* tetragonal WSi$_{2}$C$_{3}$ in I$\bar{4}$m2: PBEsol computed electronic band gap 0.00 eV
* orthorhombic MgPb$_{2}$Sn$_{2}$Se$_{5}$ in Imm2, (100) slab, 8.3 Å slab: HSE06 computed electronic band gap 1.51 eV
* orthorhombic CdZnS$_{2}$ in Pmn2$_{1}$, (110) slab, 13.7 Å slab: N12-SX computed electronic band gap 2.88 eV
* monoclinic Ba$_{2}$ThAg$_{2}$Se$_{5}$ in C2/m, (010) slab, 8.7 Å slab: HSE06 computed electronic band gap 2.28 eV
* monoclinic HgZn$_{2}$S$_{3}$ in P2$_{1}$, (110) slab, 3.8 Å slab: PBEsol computed electronic band gap 2.28 eV
* tetragonal CaScAu$_{4}$ in P4/mmm: HSE06 computed electronic band gap 0.00 eV
* rhombohedral MgCd$_{2}$ZnS$_{4}$ in R3m, (11$\bar{2}$0) slab, 10.0 Å slab: HISS computed electronic band gap 3.53 eV
* tetragonal TiAg$_{5}$ in P4/mmm: HSE06 computed electronic band gap 0.00 eV
* PtPd2Ni4 in R3m, (11-20) surface, 4.0 Å film: PBEsol computed electronic band gap 0.00 eV
* tetragonal RhPt$_{3}$ in I4/mmm, (100) slab, 3.9 Å slab: r2SCAN+SOC computed electronic band gap 0.00 eV
* tetragonal Ir$_{2}$PdSi$_{2}$ in P4/mbm, (100) slab, 17.5 Å slab: HSEsol+SOC computed electronic band gap 0.00 eV
* cubic Mg$_{6}$Ga$_{2}$N in Fm$\bar{3}$m, (111) slab, 9.9 Å slab: MS-PBEl computed electronic band gap 0.00 eV